DFT results

| Crystal | Symmetry | Case | Theory | Remark | Emission peak if radiative (hole capture at charge -1) [eV] |
|---|---|---|---|---|---|
| InAl7N8 | Cm, #8 | point defect Pd(Al), an ordered alloy, on the 2a site with 4 N neighbours at a mean 1.91 Å | r²SCAN with HSE06 band edges | such peaks were too low in GaN | 1.94 |